{"formula": "V2Pd8Sn", "sg": "No. 12", "xc": "r²SCAN", "5p-projected electron count per Sn site in the occupied bands": 2.6, "occupied Sn 5p band centre relative to EF [eV]": -4.08}
{"formula": "CrGa12Al6", "sg": "No. 2", "xc": "r²SCAN", "3d-projected electron count per Cr site in the occupied bands": 5.3, "occupied Cr 3d band centre relative to EF [eV]": -2.13, "4s-projected electron count per Ga site in the occupied bands": 1.1, "occupied Ga 4s band centre relative to EF [eV]": -6.06, "4p-projected electron count per Ga site in the occupied bands": 2.0, "occupied Ga 4p band centre relative to EF [eV]": -3.95}
{"formula": "C8H20Cl3NPd", "sg": "No. 12", "xc": "r²SCAN+rVV10", "2p-projected electron count per N site in the occupied bands": 2.8, "normalized first moment of the occupied N 2p projected density of states about the VBM [eV]": -6.47, "1s-projected electron count per H site in the occupied bands": 0.7, "normalized first moment of the occupied H 1s projected density of states about the VBM [eV]": -5.00, "4d-projected electron count per Pd site in the occupied bands": 8.8, "normalized first moment of the occupied Pd 4d projected density of states about the VBM [eV]": -1.52}
{"formula": "Ba2RhRuO6", "sg": "No. 12", "xc": "r²SCAN", "2p-projected electron count per O site in the occupied bands": 5.1, "occupied O 2p band centre relative to EF [eV]": -3.56}
{"formula": "Ag2GaBO4", "sg": "No. 82", "xc": "r²SCAN", "2p-projected electron count per B site in the occupied bands": 1.0, "normalized first moment of the occupied B 2p projected density of states about the VBM [eV]": -5.96, "2p-projected electron count per O site in the occupied bands": 5.0, "normalized first moment of the occupied O 2p projected density of states about the VBM [eV]": -3.67}
{"formula": "LaMnN3", "sg": "C2/m", "xc": "r²SCAN", "2p-projected electron count per N site in the occupied bands": 3.7, "normalized first moment of the occupied N 2p projected density of states about the VBM [eV]": -4.65}
{"formula": "TaNi2Zn", "sg": "P4/mmm", "xc": "r²SCAN", "5d-projected electron count per Ta site in the occupied bands": 4.2, "occupied Ta 5d band centre relative to EF [eV]": -2.69, "3d-projected electron count per Ni site in the occupied bands": 8.9, "occupied Ni 3d band centre relative to EF [eV]": -2.13, "3d-projected electron count per Zn site in the occupied bands": 10, "occupied Zn 3d band centre relative to EF [eV]": -7.42}
{"formula": "La6SiP2Te3", "sg": "No. 12", "xc": "r²SCAN+rVV10", "5d-projected electron count per La site in the occupied bands": 2.0, "4f-projected electron count per La site in the occupied bands": 0.2, "occupied La 4f band centre relative to EF [eV]": -2.12, "3p-projected electron count per Si site in the occupied bands": 3.0, "occupied Si 3p band centre relative to EF [eV]": -1.28, "3p-projected electron count per P site in the occupied bands": 3.8}
{"formula": "Ba6SrCa5", "sg": "C2/m", "xc": "r²SCAN", "5p-projected electron count per Ba site in the occupied bands": 6.0, "occupied Ba 5p band centre relative to EF [eV]": -14.55}
{"formula": "KAm2NbO6", "sg": "C2/m", "xc": "r²SCAN", "4d-projected electron count per Nb site in the occupied bands": 2.6, "normalized first moment of the occupied Nb 4d projected density of states about the VBM [eV]": -5.50, "2p-projected electron count per O site in the occupied bands": 4.8, "normalized first moment of the occupied O 2p projected density of states about the VBM [eV]": -4.07}
{"formula": "Cd5(BO3)3Cl", "sg": "No. 8", "xc": "r²SCAN", "4d-projected electron count per Cd site in the occupied bands": 10, "normalized first moment of the occupied Cd 4d projected density of states about the VBM [eV]": -6.55, "2p-projected electron count per B site in the occupied bands": 1.0, "normalized first moment of the occupied B 2p projected density of states about the VBM [eV]": -4.40, "2p-projected electron count per O site in the occupied bands": 5.1, "normalized first moment of the occupied O 2p projected density of states about the VBM [eV]": -2.81}
{"formula": "GdYbV2O8", "sg": "No. 119", "xc": "r²SCAN", "4f-projected electron count per Yb site in the occupied bands": 13, "normalized first moment of the occupied Yb 4f projected density of states about the VBM [eV]": -1.27, "3d-projected electron count per V site in the occupied bands": 2.9, "normalized first moment of the occupied V 3d projected density of states about the VBM [eV]": -3.06, "2p-projected electron count per O site in the occupied bands": 4.8, "normalized first moment of the occupied O 2p projected density of states about the VBM [eV]": -1.99}
{"formula": "Ba2VO4", "sg": "No. 14", "xc": "r²SCAN+U", "5p-projected electron count per Ba site in the occupied bands": 5.9, "normalized first moment of the occupied Ba 5p projected density of states about the VBM [eV]": -13.28, "3d-projected electron count per V site in the occupied bands": 3.1, "normalized first moment of the occupied V 3d projected density of states about the VBM [eV]": -4.40, "2p-projected electron count per O site in the occupied bands": 5.1, "normalized first moment of the occupied O 2p projected density of states about the VBM [eV]": -4.37}
{"formula": "Ti3MoPd", "sg": "No. 63", "xc": "r²SCAN", "3d-projected electron count per Ti site in the occupied bands": 2.8, "occupied Ti 3d band centre relative to EF [eV]": -1.44, "4d-projected electron count per Mo site in the occupied bands": 5.7, "occupied Mo 4d band centre relative to EF [eV]": -1.59, "4d-projected electron count per Pd site in the occupied bands": 9.1, "occupied Pd 4d band centre relative to EF [eV]": -4.27}
{"formula": "BaPbP2O7", "sg": "No. 62", "xc": "r²SCAN", "3p-projected electron count per P site in the occupied bands": 1.1, "normalized first moment of the occupied P 3p projected density of states about the VBM [eV]": -4.89, "2p-projected electron count per O site in the occupied bands": 5.1, "normalized first moment of the occupied O 2p projected density of states about the VBM [eV]": -2.40}
{"formula": "Cs8I4Cl3F", "sg": "R-3m", "xc": "r²SCAN+rVV10", "2p-projected electron count per F site in the occupied bands": 5.9, "normalized first moment of the occupied F 2p projected density of states about the VBM [eV]": -1.57}
{"formula": "V3CrIr4", "sg": "No. 65", "xc": "r²SCAN", "3d-projected electron count per V site in the occupied bands": 3.8, "occupied V 3d band centre relative to EF [eV]": -2.40, "3d-projected electron count per Cr site in the occupied bands": 5.0, "occupied Cr 3d band centre relative to EF [eV]": -2.19, "5d-projected electron count per Ir site in the occupied bands": 7.9, "occupied Ir 5d band centre relative to EF [eV]": -3.59}
{"formula": "CaAg8Zn4", "sg": "No. 139", "xc": "r²SCAN", "4d-projected electron count per Ag site in the occupied bands": 9.9, "occupied Ag 4d band centre relative to EF [eV]": -5.07, "3d-projected electron count per Zn site in the occupied bands": 10, "occupied Zn 3d band centre relative to EF [eV]": -7.71}
{"formula": "Mg2Hg", "sg": "No. 62", "xc": "r²SCAN", "5d-projected electron count per Hg site in the occupied bands": 9.9, "occupied Hg 5d band centre relative to EF [eV]": -8.14}
{"formula": "NbFe4Pt5", "sg": "No. 123", "xc": "r²SCAN", "4d-projected electron count per Nb site in the occupied bands": 4.2, "occupied Nb 4d band centre relative to EF [eV]": -2.76, "3d-projected electron count per Fe site in the occupied bands": 6.5, "occupied Fe 3d band centre relative to EF [eV]": -3.34, "5d-projected electron count per Pt site in the occupied bands": 9.0, "occupied Pt 5d band centre relative to EF [eV]": -3.89}
{"formula": "ZrNiIrAl", "sg": "No. 216", "xc": "r²SCAN", "4d-projected electron count per Zr site in the occupied bands": 3.1, "normalized first moment of the occupied Zr 4d projected density of states about the VBM [eV]": -3.20, "3d-projected electron count per Ni site in the occupied bands": 8.8, "normalized first moment of the occupied Ni 3d projected density of states about the VBM [eV]": -2.41, "5d-projected electron count per Ir site in the occupied bands": 8.0, "normalized first moment of the occupied Ir 5d projected density of states about the VBM [eV]": -3.34}
{"formula": "cubic CsFeO2", "xc": "r²SCAN+U", "5p-projected electron count per Cs site in the occupied bands": 5.9, "normalized first moment of the occupied Cs 5p projected density of states about the VBM [eV]": -8.04, "3d-projected electron count per Fe site in the occupied bands": 5.8, "normalized first moment of the occupied Fe 3d projected density of states about the VBM [eV]": -4.16, "2p-projected electron count per O site in the occupied bands": 5.2, "normalized first moment of the occupied O 2p projected density of states about the VBM [eV]": -1.81}
{"formula": "CaNiGe", "sg": "No. 129", "xc": "r²SCAN", "3d-projected electron count per Ni site in the occupied bands": 8.9, "occupied Ni 3d band centre relative to EF [eV]": -1.98, "4s-projected electron count per Ge site in the occupied bands": 1.6, "occupied Ge 4s band centre relative to EF [eV]": -8.94, "4p-projected electron count per Ge site in the occupied bands": 3.7, "occupied Ge 4p band centre relative to EF [eV]": -2.86}
{"formula": "Y2Ni4PdAs3", "sg": "No. 115", "xc": "r²SCAN", "4d-projected electron count per Y site in the occupied bands": 2.2, "occupied Y 4d band centre relative to EF [eV]": -2.95, "3d-projected electron count per Ni site in the occupied bands": 8.9, "occupied Ni 3d band centre relative to EF [eV]": -2.01, "4d-projected electron count per Pd site in the occupied bands": 9.3, "occupied Pd 4d band centre relative to EF [eV]": -3.31}